Computed values

[r²SCAN] CaBPO5 (space group P3121): E_form = -2.9 eV per atom
[GGA-PBE] cesium iridium silicide CsIrSi (space group P4/nmm, No. 129): E_form = -0.4 eV per atom
[r2SCAN+rVV10] LaAcTh4 (space group P-3m1): E_form = 0.0 eV per atom
[r2SCAN+rVV10] yttrium zirconium germanide YZrGe (space group I4/mmm, No. 139): E_form = -0.8 eV per atom
[r²SCAN] intermetallic BaNi3ZnGa (space group P-6m2, No. 187): E_form = -0.2 eV per atom
[HSE06+D3] PbIF (space group P4/nmm): E_form = -1.6 eV per atom
[GGA-PBEsol] hafnium molybdenum carbide Hf2Mo3C4 (space group C2/m, No. 12): E_form = -0.5 eV per atom
[HSE06] rocksalt europium(II) sulfide (space group Fm-3m, No. 225): E_form = -2.3 eV per atom; vs measured: formation enthalpy -106.7 kcal/mol (298 K)
[r²SCAN] calcium lanthanum hydride CaLaH5 (space group R3m, No. 160): E_form = -0.7 eV per atom
[r2SCAN+rVV10] copper scandium sulfide CuScS2 (space group P3m1, No. 156), treated as non-magnetic: E_form = -1.5 eV per atom
[r2SCAN+rVV10] TaSi2 (space group I4/mmm), no spin: E_form = -0.4 eV per atom; vs measured: TaSi2 (P6222): formation enthalpy -27.9 kcal/mol (298 K)
[GGA-PBEsol] Ni3Sb (space group Pmmn): E_form = -0.2 eV per atom; vs measured: formation enthalpy -75.3 kJ/mol, or -0.195 eV/atom (δ)